LDA predicts that the cubic Sb₂Zn(001) surface [Pa3̄] (16.4-Å-thick slab) has a surface energy per unit area of 0.4 J/m2.
PBEsol gives the monoclinic NbO₄Y(100) surface [P2₁] (5.1-Å-thick slab) a surface energy per unit area of 1.0 J/m2.
LDA gives the (100) surface of Ni3Sn [Pmmn] (10.5 Å film) (remark: doubtful: it includes the strain energy of another functional's geometry) a surface energy per unit area of 1.8 J/m2.
PBEsol predicts that the tetragonal Pt₂Si₂Y(100) surface [P4/nmm] (4.2-Å-thick slab) (remark: doubtful: it includes the strain energy of another functional's geometry) has a surface energy per unit area of 1.6 J/m2.
r²SCAN gives the trigonal CN₂V₂Zr(112̄0) surface [P3m1] (6.1-Å-thick slab) a surface energy per unit area of 2.3 J/m2.
r2SCAN+D4 gives the alpha-H₂Mg(001) surface [P4₂/mnm] (13.5-Å-thick slab) (remark: doubtful: it includes the strain energy of another functional's geometry) a surface energy per unit area of 0.9 J/m2.
PET-OMat-S (machine-learned potential) gives the monoclinic Fe₃Ni₂(110) surface [C2/m] (7.5-Å-thick slab) a surface energy per unit area of 2.5 J/m2.
PET-OMat-S (machine-learned potential) predicts that the monoclinic ordered Ga₀.₅Al₀.₅As(100) surface [C2] (8.1-Å-thick slab) has a surface energy per unit area of 0.6 J/m2.
vdW-DF-C09 predicts that the AlSb(110) surface (6.5-Å-thick slab) (remark: doubtful: it includes the strain energy of another functional's geometry) has a surface energy per unit area of 0.8 J/m2.
PBE gives the rhombohedral ordered NaTa₀.₅Nb₀.₅O₃(112̄0) surface [R3̄] (5.5-Å-thick slab) a surface energy per unit area of 0.7 J/m2.
vdW-DF gives the orthorhombic ordered Hf₀.₂Zr₀.₈N(010) surface [Immm] (4.5-Å-thick slab) (remark: doubtful: it includes the strain energy of another functional's geometry) a surface energy per unit area of 1.4 J/m2.
PET-OMAD-S (machine-learned potential) predicts that the hexagonal MoP(112̄0) surface [P6̄m2] (6.4-Å-thick slab) has a surface energy per unit area of 2.5 J/m2.
PBE+D3 predicts that the (11-20) surface of BaSi2 [P6/mmm] (4.1 Å film) (remark: doubtful: it includes the strain energy of another functional's geometry) has a surface energy per unit area of 0.6 J/m2.
PBE predicts that the (11-20) surface of MoSi3C4 [P3m1] (4.7 Å film) has a surface energy per unit area of 2.3 J/m2.
MACE-MPA-0 (machine-learned potential) gives the (010) surface of HfZrO4 [Cmmm] (13.8 Å film) a surface energy per unit area of 0.8 J/m2.
PET-OMat-S (machine-learned potential) predicts that the (110) surface of RuZnB4 [Pmm2] (4.9 Å film) has a surface energy per unit area of 0.5 J/m2.
PBEsol gives the rhombohedral BGaSb₂(112̄0) surface [R3m] (6.0-Å-thick slab) a surface energy per unit area of 0.5 J/m2.
r2SCAN+D3(BJ) gives the trigonal Al₃As₂P(112̄0) surface [P3m1] (9.9-Å-thick slab) (remark: doubtful: it includes the strain energy of another functional's geometry) a surface energy per unit area of 1.1 J/m2.
PBEsol gives the cubic AlPdScZn(110) surface [F4̄3m] (11.3-Å-thick slab) (remark: doubtful: it includes the strain energy of another functional's geometry) a surface energy per unit area of 1.4 J/m2.
PBEsol predicts that the tetragonal AlCoRhTi(110) surface [P4mm] (6.4-Å-thick slab) has a surface energy per unit area of 1.9 J/m2.
Experiment gives In (I4/mmm) a mean surface energy of 0.674 J/m² (high temperature, near melting point). PBEsol gives the cubic In(001) surface [Fm3̄m] (16.4-Å-thick slab) a surface energy per unit area of 0.5 J/m2.
rSCAN gives the rhombohedral ordered Ga₀.₅Al₀.₅P₀.₅Sb₀.₅(112̄0) surface [R3m] (8.3-Å-thick slab) (remark: doubtful: it includes the strain energy of another functional's geometry) a surface energy per unit area of 0.6 J/m2.
SevenNet-0 (machine-learned potential) gives the orthorhombic SSn(010) surface [Pnma] (4.0-Å-thick slab) a surface energy per unit area of 0.2 J/m2.
MACE-MPA-0 (machine-learned potential) predicts that the tetragonal LiNiO₂(001) surface [I4₁/amd] (8.3-Å-thick slab) has a surface energy per unit area of 1.3 J/m2.
LDA predicts that the trigonal CdSe₃Zn₂(112̄0) surface [P3m1] (8.1-Å-thick slab) has a surface energy per unit area of 0.4 J/m2.
When the (110) surface of ZnSe (F-43m) is measured, the surface energy is 0.6 J/m² ((110) face, fracture energy, fracture experiments). LDA predicts that the (110) surface of zinc-blende ZnSe [F-43m] (9.8 Å film) has a surface energy per unit area of 0.5 J/m2.
SevenNet-l3i5 (machine-learned potential) gives the trigonal CoNi₂Si₆(112̄0) surface [P3̄m1] (5.7-Å-thick slab) a surface energy per unit area of 1.4 J/m2.
MACE-MPA-0 (machine-learned potential) gives the (001) surface of HfNbO4 [P21/c] (10.6 Å film) a surface energy per unit area of 0.9 J/m2.
r²SCAN predicts that the tetragonal CdK₂Se₄Si(100) surface [I4̄] (11.3-Å-thick slab) (remark: doubtful: it includes the strain energy of another functional's geometry) has a surface energy per unit area of 0.3 J/m2.
PET-OMat-S (machine-learned potential) predicts that the (001) surface of MnS2 [Pa-3] (11.0 Å film) has a surface energy per unit area of 0.9 J/m2.
PBE predicts that the tetragonal AuNa₂(101) surface [I4/mcm] (11.2-Å-thick slab) has a surface energy per unit area of 0.3 J/m2.
r²SCAN predicts that the orthorhombic KNaTe(001) surface [Pnma] (9.2-Å-thick slab) has a surface energy per unit area of 0.3 J/m2.